{"compound": "Ca2Mg2GeSi", "space_group": "P4mm, No. 99", "system": "Ca antisite on the Mg site, under the most favorable growth conditions for the defect", "method": "r2SCAN with HSE06 band edges", "energy of formation for net charge 0 with the electron chemical potential at the VBM [eV]": 0.66}
{"compound": "LiMg4Os2H13", "space_group": "P63/mmc, No. 194", "system": "Mg interstitial, chemical potentials set by the host's decomposition products", "method": "r2SCAN with HSE06 band edges", "remark": "further charges may be stable", "energy of formation for net charge +2 with the electron chemical potential at the VBM [eV]": -5.38, "energy of formation for net charge 0 with the electron chemical potential at the VBM [eV]": 2.19}
{"compound": "Y3Mg2Ir2PtZn(011) surface", "space_group": "Amm2, No. 38", "system": "YMgPt termination above Mg", "method": "r2SCAN", "workfunction [eV]": 3.42}
{"compound": "Sc2S2IBr", "space_group": "Pmm2, No. 25", "method": "HSE06", "calculated band gap energy Eg of the free-standing monolayer [eV]": 2.82}
{"compound": "Ru2TiSi", "space_group": "Fm-3m", "system": "(110) surface, ending in Ru2TiSi over Ru2TiSi, from the bulk band edges", "method": "r2SCAN", "conduction band minimum below the vacuum level [eV]": 3.88}
{"compound": "SrS3", "space_group": "P-421m, No. 113", "system": "As-on-S substitution, multiplicity 2, Wyckoff letter c, fractional position 0, 0.5, 0.19", "method": "r2SCAN with HSE06 band edges", "remark": "further charges may be stable", "number of unpaired electrons per defect of charge 0": 1, "number of unpaired electrons per defect of charge -1": 0.00}
{"compound": "RbTi2Br9", "space_group": "P2/c, No. 13", "system": "Ti interstitial, chemical potentials set by the host's decomposition products", "method": "r2SCAN+rVV10 with HSE06 band edges", "remark": "further charges may be stable", "energy of formation for net charge +4 with the electron chemical potential at the VBM [eV]": -3.09, "energy of formation for net charge +3 with the electron chemical potential at the VBM [eV]": -3.24, "energy of formation for net charge +2 with the electron chemical potential at the VBM [eV]": -2.32, "energy of formation for net charge +1 with the electron chemical potential at the VBM [eV]": -0.85, "energy of formation for net charge 0 with the electron chemical potential at the VBM [eV]": 1.03}
{"compound": "NbAs", "space_group": "I41md", "system": "dilute Fe solute", "method": "r2SCAN", "remark": "it replaces Nb", "solution energy referenced to the solute chemical potential at saturation [eV]": 1.28, "misfit volume ΔV [Å³ per solute atom]": -2.2, "impurity magnetic moment [μ_B]": 3.1}
{"compound": "ZnAl10O16", "space_group": "R3m, No. 160", "system": "N-on-O substitution, Wyckoff 9b, (x, y, z) = (0.15, 0.85, 0.27)", "method": "HSE06", "remark": "further charges may be stable", "E(−1/0) - E_VBM [eV]": 1.85, "E_CBM - E(−1/0) [eV]": 4.56}
{"compound": "Sr2CaBN3", "space_group": "P4/mmm, No. 123", "method": "r2SCAN with HSE06 band edges", "p-type doping limit above the VBM [eV]": 0.65, "n-type Fermi-level limit below the conduction band edge [eV]": -0.26}
{"compound": "Cd3ZnS4", "space_group": "P-43m", "system": "Zn vacancy", "method": "r2SCAN with HSE06 band edges", "remark": "further charges may be stable", "E(+2/+4) - E_VBM [eV]": 0.08, "E_CBM - E(+2/+4) [eV]": 2.25, "E(−2/−1) - E_VBM [eV]": 1.16, "E_CBM - E(−2/−1) [eV]": 1.17}
{"compound": "clinopyroxene ZnSiO3", "system": "missing O atom, site (0.12, 0.09, 0.64), multiplicity 8, Wyckoff letter f", "method": "DD-RSH-CAM", "remark": "further charges may be stable; From another starting structure this defect rearranged the whole cell, so a lower form exists, its energies are upper limits, and its levels may be wrong", "E(0/+2) - E_VBM [eV]": 4.90, "E_CBM - E(0/+2) [eV]": 2.93}
{"compound": "ZnMn2S4(110) surface", "space_group": "Fd-3m, No. 227", "system": "half a plane of S termination above Mn and, on the other side, half a plane of S termination above ZnMnS2", "method": "r2SCAN", "averaged surface energy E_surf [J m-2]": 0.74, "average tensile surface stress (τ11 + τ22)/2 [N/m]": -0.1}
{"compound": "In4As3P", "space_group": "P-43m, No. 215", "system": "O-on-As substitution", "method": "r2SCAN+rVV10 with HSE06 band edges", "E(0/+1) - E_VBM [eV]": 0.65, "E_CBM - E(0/+1) [eV]": 0.00}
{"compound": "KTaOI4", "space_group": "C2, No. 5", "method": "r2SCAN+rVV10", "calculated band gap energy Eg of the free-standing monolayer [eV]": 1.10, "calculated single-layer band gap including spin-orbit interaction [eV]": 1.06}
{"compound": "cubic InP", "space_group": "F-43m, No. 216", "system": "N–vacancy complex (N_P–V_In)", "method": "r2SCAN", "remark": "N_P–v_In can rearrange into a lower defect; v_In can rearrange into a lower defect", "pairing energy (isolated defects minus complex) for N_P (q = 0) + V_In (q = -2) ⇌ (N_P-V_In) (q = -2) [eV]": 0.13, "pairing energy (isolated defects minus complex) for N_P (q = 0) + V_In (q = -3) ⇌ (N_P-V_In) (q = -3) [eV]": 0.17}
{"compound": "2H-SnS2", "space_group": "P-3m1, No. 164", "system": "Fe-on-Sn substitution", "method": "r2SCAN+rVV10 with HSE06 band edges", "remark": "further charges may be stable", "E(−2/−1) - E_VBM [eV]": 2.24, "E_CBM - E(−2/−1) [eV]": 0.08}
{"compound": "Hf3TiO8(-112) surface", "space_group": "P-1, No. 2", "system": "2 O termination above 3 O, from the bulk band edges", "method": "r2SCAN", "conduction band minimum below the vacuum level [eV]": 3.91}
{"compound": "Cd2Si2AsP3", "space_group": "C2, No. 5", "system": "Li-on-Cd substitution, under the most favorable growth conditions for the defect", "method": "r2SCAN with HSE06 band edges", "energy of formation for net charge 0 with the electron chemical potential at the VBM [eV]": 1.14, "energy of formation for net charge -1 with the electron chemical potential at the VBM [eV]": 1.17}
{"compound": "Cu2In2SeS3", "space_group": "C2, No. 5", "system": "Mg-on-In substitution, under the most favorable growth conditions for the defect", "method": "r2SCAN with HSE06 band edges", "defect formation energy at mid-gap [eV]": 0.37}
{"compound": "BiRuSbO6(10-12) surface", "space_group": "P-31c, No. 163", "system": "2 O termination above 2 O and RuSb, from the bulk band edges", "method": "r2SCAN", "conduction band minimum below the vacuum level [eV]": 5.05}
{"compound": "CuNbS3", "space_group": "Pnma, No. 62", "system": "Nb interstitial, under the most favorable growth conditions for the defect", "method": "r2SCAN with HSE06 band edges", "remark": "further charges may be stable", "energy of formation for net charge +5 with the electron chemical potential at the VBM [eV]": -0.68, "energy of formation for net charge +4 with the electron chemical potential at the VBM [eV]": -0.42, "energy of formation for net charge +3 with the electron chemical potential at the VBM [eV]": 0.10, "energy of formation for net charge +2 with the electron chemical potential at the VBM [eV]": 0.92}
{"compound": "xenotime YPO4", "space_group": "I41/amd", "system": "Zr on Y's site, in the growth that favours it most", "method": "r2SCAN with HSE06 band edges", "energy of formation for net charge +1 with the electron chemical potential at the VBM [eV]": -3.59, "energy of formation for net charge 0 with the electron chemical potential at the VBM [eV]": 1.59, "energy of formation for net charge -1 with the electron chemical potential at the VBM [eV]": 9.23}
{"compound": "Hf3ZrO8", "space_group": "I-42m", "system": "self-trapped hole", "method": "r2SCAN", "self-trapping energy EST [eV]": 0.64, "height of the level above the top of the valence band [eV]": 1.90, "strain energy of the distorted lattice [eV]": 1.26, "activation energy for hopping [eV]": 0.31}